DFT results

With PBE0-D3(BJ)//ωB97X-D3(BJ), we obtain for the gas-phase ligand-exchange reaction SiHCl3 + AlI3 → SiCl3I + AlHI2 (remark: not checked against measurements) a heat of reaction ΔH at 298 K of 70.3 kJ/mol.